Calculated properties

crystal, symmetry, system, method, remark, result, experiment
FeB-type hafnium monosilicide, Pnma, +2% uniaxial strain along [100], rev-vdW-DF2, -, "density of states within about 0.2 eV of the Fermi level 0.239 states/eV per atom; energy relative to the unstrained cell 3.678 meV/atom; uniaxial stress, positive in tension 3.496 GPa", -
C4 Mo1 Ta2 V1, C2/m, +2% biaxial strain in the (001) plane, DFT-PBE, -, "density of states within about 0.2 eV of the Fermi level 0.410 states/eV per atom; energy relative to the unstrained cell 16.69 meV/atom; mean in-plane stress, positive in tension 12.32 GPa", -
CaIn2Si2, P4mm, +1.5% uniaxial strain along [001], PBE+D4, doubtful, density of states within about 0.2 eV of the Fermi level 0.165 states/eV per atom, -
Al1 C1 Nb1 Ti1, P-6m2, "+3% uniaxial strain along [0001], other dimensions held", DFT-r2SCAN, -, density of states within about 0.2 eV of the Fermi level 0.337 states/eV per atom, -
Fe1 Pd3, P4/mmm, -, DFT-PBE, not the ground state, density of states within about 0.2 eV of the Fermi level 0.753 states/eV per atom; mean Fermi velocity 4.698 10⁵ m/s; spin polarisation near the Fermi level -40.21 %; largest spin moment on one atom 3.045 μB, "Fe1 Pd3 (Cu3Au type, Pm-3m): ordered moment = 2.86 μB (for Fe)"
Ag1 Co3, Imm2, +4.5% shear strain between [001] and [010], WC, -, density of states within about 0.2 eV of the Fermi level 0.876 states/eV per atom; spin polarisation near the Fermi level -61.90 %; largest spin moment on one atom 1.708 μB, -
C1 Na6 Se1, P-6m2, -, DFT-PBEsol, -, density of states within about 0.2 eV of the Fermi level 0.221 states/eV per atom, -
Au1 In2 Sb2, P-1, -, DFT (LDA), -, density of states within about 0.2 eV of the Fermi level 0.402 states/eV per atom, -
S1 Se1 Ti1, R3m, on the lattice of MoSSe, DFT (LDA), -, density of states within about 0.2 eV of the Fermi level 0.452 states/eV per atom; mean Fermi velocity 2.134 10⁵ m/s, -
Ca1 Li2 Rb1 Se4, I4mm, on the lattice of RbLi2BaSe4, DFT (LDA), doubtful, density of states within about 0.2 eV of the Fermi level 0.241 states/eV per atom, -
Li2AgTl, Fm-3m, on the lattice of Li2AgSn, DFT-r2SCAN, -, density of states within about 0.2 eV of the Fermi level 0.288 states/eV per atom; mean Fermi velocity 11.46 10⁵ m/s, -
Ag1 Bi2, R-3m, on the lattice of AgIn2, revPBE, -, density of states within about 0.2 eV of the Fermi level 0.406 states/eV per atom; mean Fermi velocity 12.16 10⁵ m/s, -
Ge1 Mo1 Si3 Ti3, Pm, +2% biaxial strain in the (001) plane, DFT-r2SCAN, -, density of states within about 0.2 eV of the Fermi level 0.519 states/eV per atom, -
Ge1 Ni3 Pd3 Si2, P-6, "+1.5% biaxial strain in the (0001) plane, other dimensions held", DFT-PBEsol, -, density of states within about 0.2 eV of the Fermi level 0.279 states/eV per atom, -
Hf1 Ni2 Si2, I4/mmm, -2% uniaxial strain along [001], DFT-r2SCAN, -, density of states within about 0.2 eV of the Fermi level 0.452 states/eV per atom, -
Re1 Si1 Ti1, P-62m, +2% uniaxial strain along [0001], optB88-vdW, -, "density of states within about 0.2 eV of the Fermi level 0.263 states/eV per atom; energy relative to the unstrained cell 4.452 meV/atom; uniaxial stress, positive in tension 4.852 GPa", -
Bi1 O6 Pb2 Ta1, P4/mmm, -, DFT-r2SCAN, -, density of states within about 0.2 eV of the Fermi level 0.158 states/eV per atom, -
Fe1 Mn1 Pt6, P4/mmm, "+1.6% biaxial strain in the (100) plane, other dimensions held", DFT-PBEsol, -, "density of states within about 0.2 eV of the Fermi level 0.851 states/eV per atom; spin polarisation near the Fermi level 0.90 %; largest spin moment on one atom 3.794 μB; energy relative to the unstrained cell 11.92 meV/atom; mean in-plane stress, positive in tension 8.088 GPa", -
Al1 B3 N3 P1, P3m1, -, DFT-PBE, -, density of states within about 0.2 eV of the Fermi level 0.094 states/eV per atom, -
rock-salt TiN, Fm-3m, -, DFT-r2SCAN, -, density of states within about 0.2 eV of the Fermi level 0.411 states/eV per atom; mean Fermi velocity 7.246 10⁵ m/s, -
C1 Hf1 N3 Ti3, R3m, -, DFT-PBE, -, density of states within about 0.2 eV of the Fermi level 0.360 states/eV per atom, -
AgGaSSe, -, sheet, DFT-r2SCAN, -, density of states within about 0.2 eV of the Fermi level 0.665 states/eV per atom, -
Cu1 Ni1 Zr1, P-62m, "+1.5% uniaxial strain along [1-100], other dimensions held", DFT (LDA), -, density of states within about 0.2 eV of the Fermi level 0.747 states/eV per atom, -
C1 Hf1 Si1 Sn1, R3m, -, DFT-r2SCAN, -, density of states within about 0.2 eV of the Fermi level 0.512 states/eV per atom; mean Fermi velocity 3.643 10⁵ m/s, -